DyCd (Pm-3m): theory against experiment

Lattice constant a
- calculated, DFT-PBEsol: 3.719 Å
- lab: 3.716 Å (CsCl type, 298 K)